Task: estimate the HSE06 (relaxed in HSE06) + transition-state theory with r2SCAN prefactors result for H_i in a-InGaZnO<sub>4</sub> (168-atom sample no. 7) (remark: a learned potential made the glass; the activation energy is too high, to judge by measurements).
Answer: lg(D / cm² s⁻¹) at 100 °C for q = +1 -17.3, lg(D / cm² s⁻¹) at 200 °C for q = +1 -13.8, lg(D / cm² s⁻¹) at 300 °C for q = +1 -11.6 and lg(D / cm² s⁻¹) at 400 °C for q = +1 -10.1

Q: What does transition-state theory on rev-vdW-DF2//r2SCAN+rVV10 give for bis(ethylcyclopentadienyl)ruthenium adsorbed on a full inhibitor layer of benzotriazole (bound by benzotriazole → C6H4N3* + ½ H2; 5.0 per nm²) on bare TiN(100) (1.78 nm² cell) (remark: not checked against measurements; with estimated vibrations)?
A: The base-10 logarithm of the rate constant for desorption of the intact molecule in s⁻¹ at 150 °C is 12.1.

Task: estimate the LC-ωPBE-D3(BJ)/SMD//B3LYP-D4 result for the aqueous oxidation of the Si-H bond of Si(OH)-H on an edge of a ten-atom cage cut from silicon and capped with H, as on a (100) face (a cluster model of silicon) by peracetic acid (3 further explicit waters, etchant at 1 mol/L, multistep oxidation) (remark: this method missed its lab check).
Answer: Gibbs free energy of the reactant complex relative to the separated reactants at 25 °C 13.7 kJ/mol, Gibbs free energy of the first transition state (Si-O bond formation and 3 H transfers) relative to the separated reactants at 25 °C 74.8 kJ/mol, Gibbs free energy of the intermediate (adduct) relative to the separated reactants at 25 °C 39.1 kJ/mol, Gibbs energy of the second transition state relative to the separated reactants (H-O forms, Si-H breaks, O-O breaks and 3 H transfers, 25 °C) 111.4 kJ/mol and G<sub>rel</sub> of the product complex (25 °C, reference: infinitely separated reactants) -424.2 kJ/mol

Task: estimate the r2SCAN+rVV10//rev-vdW-DF2 result for the reaction cyclo[CCCH2CHCHCHCHCH]* → CH2CHCHCHCHCHCC* on Cu(111) (remark: not checked against measurements).
Answer: energy change of the surface reaction, each species adsorbed on its own 0.14 eV

Task: estimate the PBE0-D3(BJ)/SMD//B3LYP-D4 result for the transformation of Zr(OH)<sub>3</sub>(OZr(OH)<sub>3</sub>) into Zr(OH)<sub>3</sub>(OP(O)(OH)<sub>2</sub>) by aqueous H<sub>3</sub>PO<sub>4</sub> with release of Zr(OH)<sub>4</sub> (undissociated molecules at 1 mol/L in pure water, no explicit solvent) (remark: checked against only a few measurements).
Answer: ΔG<sub>rxn</sub> at 25 °C -18.8 kJ/mol

Task: estimate the DFT-r2SCAN result for As at an interstitial site in diamond-cubic Ge (in the lowest form on its migration path) (remark: a rival form or path lies close; this method missed its lab check).
Answer: lowest of the three principal elastic dipole components, charge +1, Fermi level pinned to the VBM (positive = lattice dilation) 10.4 eV, elastic dipole P<sub>mid</sub> (intermediate eigenvalue, positive for outward expansion of the crystal), charge +1, E<sub>F</sub> = VBM 11.4 eV and largest principal value of the elastic dipole tensor in charge state +1 with the Fermi level at the VBM (positive for lattice expansion) 20.8 eV

Task: estimate the HSE06 on r2SCAN geometries result for the O atom (of those within 4 Å) whose 1s level changes most at an O vacancy (charge +2) in amorphous indium zinc oxide with an atomic In:Zn ratio of 1:5 (remark: such values missed their lab check; a learned potential made the glass; some sites include a lasting rearrangement of the glass).
Answer: average absolute ¹⁷O quadrupole coupling constant C_Q for 8 sites 2.52 MHz, 8-site minimum of the magnitude of C_Q = eQV_zz/h for O-17 1.54 MHz, unsigned ¹⁷O QCC (C_Q), max. over 8 sites 3.65 MHz, variability (1 SD) in the magnitude of the ¹⁷O QCC (C_Q) across 8 sites 0.74 MHz, ¹⁷O NMR quadrupolar coupling magnitude abs(C_Q), averaged over the 3 sites with 1 O–In and 3 O–Zn bonds each 3.17 MHz and size of the quadrupole coupling C_Q of ¹⁷O (mean over the 4 sites where it's bonded to 4 Zn) 1.94 MHz

Q: What does RPBE give for the Si vacancy on Hf-terminated CuAl2-type Hf2Si(110) (top atoms shifted to the lowest form found in the cut's own cell) (remark: the same calculation in r2SCAN missed its lab check on pure metals' adatoms; uses lower magnetic states in which it wasn't relaxed; this form of the face wouldn't be stable in equilibrium)?
A: The migration barrier along [1-1-1] is 0.83 eV, the diffusion activation energy parallel to [1-1-1], including the defect formation energy, for the stoichiometric crystal at 300 °C is 2.21 eV, the E<sub>m</sub> (⊥ [1-1-1]) is 1.44 eV and the diffusion activation energy normal to [1-1-1], including the defect formation energy, for the stoichiometric crystal at 300 °C is 2.82 eV.

Q: What does PBEsol (partly with r2SCAN force constants) + T-matrix and Boltzmann transport give for a Ta atom occupying a Ga lattice site in β-Ga<sub>2</sub>O<sub>3</sub> in C2/m (octahedral Ga site, charge +2, no free-carrier scattering, 1e20 defects/cm³, averaged over directions) (remark: the same calculation in r2SCAN missed its lab check on dopants that give free carriers)?
A: The lattice thermal conductivity κ<sub>L</sub> at 300 K in the mass-only approximation for defect scattering is 14.5 W/m·K.

Q: What does ωB97M-V//r2SCAN+rVV10 give for the reaction Mo(CO)6 → MoC6O6(NH2)* (in which the surface's Si-N bond parts, with what it took from the surface in brackets) at a full inhibitor layer of butanoic acid (bound by nPrCOOH + NH2* → C4H7O2* + NH3; 4.3 per nm²), less one molecule per cell, on a-Si<sub>3</sub>N<sub>4</sub> slab terminated by NH<sub>2</sub> (4.3 nm⁻²) and NH (4.3 nm⁻²) (1.16 nm² cell) (remark: not checked against measurements; its edge-sharing tetrahedra may be unusually reactive; one patch of a glass that a learned potential made; the slab has a lower form)?
A: The transition-state energy relative to the separated reactants is 1.25 eV, the E<sub>a</sub> from the adsorbed state is 1.94 eV, the E<sub>TS</sub>(inhibited) − E<sub>TS</sub>(uninhibited), each at its best site is 0.08 eV and the reaction energy before product desorption, relative to the separated reactants is -0.21 eV.

Task: estimate the DFT-r2SCAN result for P substituting for Ir at the metastable form of the coincidence interface of IrAl(110) with O-terminated α-quartz SiO2(0001) (one solute atom per 1.27 nm², matched at 10:6 surface cells, rotated by 0°, SiO2 strained by 1.4% and -0.6%) (remark: not checked against measurements; an idealized interface, with no sites tried inside the SiO2; the partner has distorted; the clean interface may be only metastable; the host has moments that may be an artifact; the conductor would break within itself first; the fracture surfaces are metastable; the bare oxygen-rich face may have a lower form).
Answer: ΔE<sub>FS</sub> of a substitutional solute, bulk IrAl site to IrAl fracture surface (negative if bound) -5.36 eV

Task: estimate the RPBE ΔSCF on r2SCAN+rVV10 geometries result for a C atom (in C9H9O3Ru; bonded to O and Ru) of the adsorbed product of the step Ru(dmbd)(CO)3 → C9H9O3Ru* + H* (Ru(dmbd)(CO)3 dissociates at a C-H bond of one of the diene's methyls; dmbd = 2,3-dimethylbutadiene) on (0001) face of ruthenium with 25% of its hcp hollows filled by oxygen in a 2×2 superstructure (coverage 0.99 per nm²) (remark: its lab check passed, but had no case like this; the product may have lower forms).
Answer: C 1s BE (vs. E<sub>F</sub>, one-point calibration to experiment) 286.54 eV

Q: What does rev-vdW-DF2 give for the surface reaction Ta(C<sub>2</sub>H<sub>5</sub>)F<sub>4</sub>_ads → TaF<sub>4</sub>_ads + C<sub>2</sub>H<sub>5</sub>_ads on Al<sub>3</sub>Ta(110), Al termination (remark: the saddle has no imaginary mode on a rigid slab; the saddle is mainly another motion than the bond's breaking)?
A: The TS Ta···C distance (bond cleavage) is 3.50 Å, the net Bader charge of the adsorbate at the transition state is -2.11 e and the ZPE correction to the forward barrier is -0.02 eV.

Task: estimate the rev-vdW-DF2//r2SCAN+rVV10 result for the reaction BuPO3H2 → O2P(OH)Bu* + H* (by O-H scission; BuPO3H2 = butylphosphonic acid) on bare C54 TiSi<sub>2</sub>(001) surface (1.57 nm² cell) (remark: not checked against measurements; other bonds change too; the slab has a lower form).
Answer: reaction energy before product desorption, relative to the separated reactants -2.33 eV

Q: What does DFT-HSE06 give for an O atom (bonded to 2 Al at 1.78 to 1.90 Å and 1 In at 2.05 Å; 4.7 Å from the defect's centre; 1.4 Å into the amorphous Al2O3 from the interface) at an O vacancy (charge 0; 4.5 Å into the amorphous Al2O3 from the interface) in a stack of Al2O3 on cation-terminated In0.5Ga0.5As(001) (remark: one small model of the interface; the alloy is an ordered stand-in)?
A: The O IAO charge (ground state) is -0.87 e.

Task: estimate the LAK on r2SCAN geometries result for an In atom (bonded to 5 O; to 6 O without the defect; 3.01 Å from the defect) at an O vacancy holding one H (charge +1; as H on metal; the missing O was bonded to 1 In and 3 Zn; nearest metals Zn at 2.0 Å, Zn at 2.1 Å, Zn at 2.4 Å, In at 2.5 Å and In at 3.0 Å) in amorphous indium gallium zinc oxide with an atomic ratio of In:Ga:Zn = 3:1:1 (remark: such values missed their lab check, which had only other elements; a learned potential made the glass; the sign means little, as η is near 1).
Answer: ¹¹⁵In NQCC (C_Q) -232 MHz